Compound  Symmetry  Case  Functional  Ionization energy [eV]
LiAuS<sub>2</sub>  No. 12  (010) slab, 12.4 Å thin film  HSEsol  5.17
Zr<sub>5</sub>Te<sub>4</sub>  No. 87  (001) slab, 3.8 Å thin film  PBEsol  3.90